{"formula": "bare (110)-oriented molybdenum surface", "case": "surface Mo atom (bonded to H and 10 Mo; 0.1 Å above the adsorbate-free surface's top heavy atom) beside intact adsorbed (3-aminopropyl)triethoxysilane, coverage 0.65 per nm²", "xc": "r2SCAN on r2SCAN+rVV10 geometries", "Bader charge of Mo (ground state) [e]": -0.02, "Bader charge of Mo (with the core hole, counting its charge) [e]": -0.47}
{"formula": "the reaction HCOOH* → HCO* + OH* on Ir(111) precovered with 2.9 PF3 per nm²", "case": "1.03 nm² cell", "xc": "harmonic transition-state theory on rev-vdW-DF2", "remark": "this method missed its lab check on clean surfaces' barriers", "log10 of the forward rate constant in s⁻¹ (200 °C)": 7.4, "log10 of the forward rate constant in s⁻¹ (300 °C)": 8.1, "log10 of the forward rate constant in s⁻¹ (400 °C)": 8.7, "log10 of the backward rate constant in s⁻¹ (300 °C, per site at unit coverages)": 9.9}
{"formula": "a-SiO₂/a-InGaZnO₄ stack (model 2)", "case": "O atom (bonded to 1 C at 1.24 Å and 1 Zn at 1.97 Å with an angle of 144°; bonded to the added C; 4.6 Å into the amorphous InGaZnO4 from the interface) at C on O's site with added F (charge +5; 4.4 Å into the amorphous InGaZnO4 from the interface) in a stack", "xc": "PBEsol ΔSCF on HSE06 geometries", "remark": "atoms' shifts narrowly missed their lab check; one small model of the interface; includes a wider rearrangement of the stack; an unsure alignment; atoms move off their sites", "core-level O 1s binding-energy shift (relative to the mean line inside the amorphous InGaZnO4 without the defect) [eV]": 2.31, "initial-state part of the O 1s shift (relative to the mean line inside the amorphous InGaZnO4 without the defect) [eV]": 1.35, "final-state (screening) part of the O 1s shift (relative to the mean line inside the amorphous InGaZnO4 without the defect) [eV]": 0.96}
{"formula": "amorphous In-Ga oxide (In:Ga = 2:1)", "case": "O atom (bonded to 3 In and 1 Ga; 2.43 Å from the defect) at an O vacancy holding one H (charge -1; as H on metal; the missing O was bonded to 2 In and 1 Ga; nearest metals Ga at 1.9 Å, In at 2.2 Å, In at 2.3 Å, In at 3.0 Å and In at 3.6 Å)", "xc": "LAK on r2SCAN geometries", "remark": "such values missed their lab check; a learned potential made the glass; it may ionize in a larger cell; metals trap two of the electrons, and in HSE06 such forms are almost never as stable as charge +1; includes a lasting rearrangement of the glass", "quadrupole coupling C_Q of ¹⁷O [MHz]": -1.77}
{"formula": "3C-SiC", "sg": "F-43m", "case": "B on C's site next to a vacancy of C, 3C polytype, charge 0, spin 1/2, about Cs symmetry, nucleus: C with 4 Si at 1.86 to 1.89 Å, 3.72 Å from the atom with the most spin, mean of 2 alike", "xc": "HSE06", "isotropic ¹³C hyperfine coupling a [MHz]": 15.4, "axial ¹³C hyperfine coupling b (A∥ = a + 2b) [MHz]": 2.79, "net spin on the atom (in its Voronoi cell) [electrons]": 0.028, "net s spin on the atom (in its PAW sphere) [electrons]": 0.003, "net p spin on the atom (in its PAW sphere) [electrons]": 0.013}
{"formula": "wurtzite GaN", "sg": "P6₃mc, No. 186", "case": "Ca-Mn pair (CaGa–MnGa), charge 0, spin 3/2, about Cs symmetry, nucleus: Ga with 4 N at 1.94 to 1.97 Å, 3.14 Å from the atom with the most spin, mean of 2 alike", "xc": "HSE06", "quadrupole coupling eQVzz/h of ⁶⁹Ga [MHz]": 7.52, "field-gradient asymmetry η": 0.62, "net spin on the atom (in its Voronoi cell) [electrons]": 0.006, "net s spin on the atom (in its PAW sphere) [electrons]": 0.002, "net p spin on the atom (in its PAW sphere) [electrons]": 0.003, "net d spin on the atom (in its PAW sphere) [electrons]": 0.001}
{"formula": "H_i near the Al₂O₃/4H-SiC(0001) interface", "case": "2.5 Å into the 4H-SiC from interface 2, the C face, (000-1), of 4H-SiC against Al2O3, bonded to 1 C + 1 Si at charge +1, bonded to 1 C at charge -1", "xc": "HSE06", "remark": "one site in one model; shallow levels aren't counted", "stable charge with the Fermi level at the VBM of 4H-SiC [e]": 1, "stable charge with the Fermi level at the CBM of 4H-SiC [e]": -1}
{"formula": "adlayer of cod on Al/Cu-terminated θ-CuAl2(101)", "case": "1.88 nm² cell, cod: 1,5-cyclooctadiene", "xc": "RPBE//rev-vdW-DF2", "remark": "not checked against measurements", "mean adsorption energy per adsorbate (negative if bound) (0.5 per nm²) [eV]": 0.46, "mean adsorption energy per adsorbate (negative if bound) (1.6 per nm²) [eV]": 0.56, "mean adsorption energy per adsorbate (negative if bound) (2.1 per nm²) [eV]": 0.54, "mean adsorption energy per adsorbate (negative if bound) (3.2 per nm²) [eV]": 0.88}
{"formula": "2H-WS₂", "case": "W vacancy (VW), net spin 0 μB at charge 0 and 1 μB at charge -1", "xc": "HSE06", "remark": "such values missed their lab check", "relaxation energy (charge 0, from the geometry of charge -1) [eV]": 0.07, "Huang Rhys factor (charge 0, from the geometry of charge -1)": 4.8, "effective phonon energy (charge 0, along the 0/-1 configuration coordinate) [meV]": 16, "relaxation energy (charge -1, from the geometry of charge 0) [eV]": 0.09, "Huang Rhys factor (charge -1, from the geometry of charge 0)": 5.3, "effective phonon energy (charge -1, along the 0/-1 configuration coordinate) [meV]": 17}
{"formula": "H/Si(110) (initially one H atop each surface Si) with 4.8 × 10¹⁴ cm⁻² of added HF", "case": "recoil ejection of F from the surface, kick along the outward normal to the F atom, which has 1 F-Si bond to the surface and is outermost, 1.25 nm² cell at 0 K", "xc": "r2SCAN molecular dynamics", "remark": "this method missed its lab check on differences between elements' cohesive energies; from the kinematics of one elastic head-on hit from behind, so not a sputtering threshold", "minimum He ion energy to give the threshold recoil [eV]": 14.1, "minimum Ne ion energy to give the threshold recoil [eV]": 8.14, "minimum Ar ion energy to give the threshold recoil [eV]": 9.30, "minimum Kr ion energy to give the threshold recoil [eV]": 13.5, "minimum Xe ion energy to give the threshold recoil [eV]": 18.4, "minimum electron energy to give the threshold recoil [keV]": 66.1}
{"formula": "reaction SiH3CH3* → CH3* + SiH3* on Co/Si-terminated CoSi(100) precovered with 3.2 Me-amd per nm²", "case": "1.56 nm² cell, Me-amd: N,N'-dimethylacetamidinate", "xc": "harmonic transition-state theory on r2SCAN+rVV10//rev-vdW-DF2", "remark": "the same calculation in rev-vdW-DF2 missed its lab check on clean surfaces' barriers; it may split as it lands; the layer has a lower arrangement that the search missed; the slab's lower magnetic state isn't used", "log10 of the forward rate constant in s⁻¹ (200 °C)": -1.6, "log10 of the forward rate constant in s⁻¹ (300 °C)": 0.9, "log10 of the forward rate constant in s⁻¹ (400 °C)": 2.7}
{"formula": "bare NiSi(010), in the setting Pnma, whose b is the shortest axis", "case": "F atom (bonded to C; one of 6 alike) of intact adsorbed hexafluorobutadiene, coverage 0.89 per nm²", "xc": "r2SCAN ΔSCF on r2SCAN+rVV10 geometries", "remark": "not checked against measurements; the thin slab distorts; the surface is metastable, as it has a lower form; at best metastable, as a reacted form is lower", "core-level F 1s binding-energy shift (relative to F bonded to C in gaseous C4F6, a mean over 6 such atoms, after adding the adsorbate-free surface's work function) [eV]": -3.53, "initial-state part of the F 1s shift (relative to F bonded to C in gaseous C4F6, a mean over 6 such atoms, after adding the adsorbate-free surface's work function) [eV]": -1.05, "final-state (screening) part of the F 1s shift (relative to F bonded to C in gaseous C4F6, a mean over 6 such atoms, after adding the adsorbate-free surface's work function) [eV]": -2.48}
{"formula": "hydroxylated (001) surface of anatase TiO₂ with 4.7 terminal OH groups per nm²", "case": "surface Ti atom (bonded to 5 O, and to O of the adsorbate; 1.5 Å below the adsorbate-free surface's top heavy atom) beside the adsorbed product of the step O-TiBr3* + H2O → O-TiBr2(OH)* + HBr (earlier: TiBr4 binds at O-H and loses Br as HBr), coverage 0.78 per nm²", "xc": "HSE06 ΔSCF on r2SCAN+rVV10 geometries", "remark": "its lab check passed, but had no case like this; the real surface's full reconstruction is left out; the product may have lower forms; less sure, as electrons probably drifted into a level that the hole pulls down; less sure for a transition metal in a compound", "core-level Ti 2p3/2 binding-energy shift (relative to the substrate's own line) [eV]": 0.07}
{"formula": "gaseous SnOI2", "case": "name: diiodooxotin", "xc": "binary-encounter-Bethe (BEB) theory on G0W0 levels//ωB97X-D3(BJ)", "remark": "not checked against measurements", "total electron-impact ionization cross section at 70 eV [Å²]": 15.7, "total electron-impact ionization cross section at 100 eV [Å²]": 14.6, "total electron-impact ionization cross section at 200 eV [Å²]": 10.9, "total electron-impact ionization cross section at 500 eV [Å²]": 6.13, "total electron-impact ionization cross section at 1000 eV [Å²]": 3.64}
{"formula": "cubic GaAs", "case": "W incorporated on the Ga sublattice (WGa), charge 0, spin 1/2, about D2d symmetry, nucleus: Ga with 4 As at 2.45 to 2.46 Å, 8.02 Å from the atom with the most spin, mean of 4 alike", "xc": "DD-PBE0 on HSE06 geometries", "remark": "the ground state is unsure; the isotropic part lacks core polarization", "isotropic ⁶⁹Ga hyperfine coupling a [MHz]": 7.47, "axial ⁶⁹Ga hyperfine coupling b (A∥ = a + 2b) [MHz]": 0.48}
{"formula": "bare tetragonal SrTiO3(001), TiO2-ended", "case": "ordered monolayer of the sulfonic acid C18H38O3S (R-SO3H → RSO3* + H*, R = octadecyl, H* on a surface anion)", "xc": "r2SCAN+rVV10 on rev-vdW-DF2 geometries", "remark": "not checked against measurements; a small difference, which magnifies errors", "reaction energy per added molecule (on going from 2.20 to 3.30 per nm², negative if favourable) [eV]": -5.0, "reaction energy per added molecule (on going from 3.30 to 4.95 per nm², negative if favourable) [eV]": -2.5}